First-principles data

We ran HSE06 hybrid DFT on Ag2ZnSnS4 (Fmm2) and found that its theoretical band-gap energy is 1.30 eV.

We ran GGA-PBEsol on Ti3Pt2NiSi3 (Imm2) and found that its theoretical band-gap energy is 0.87 eV.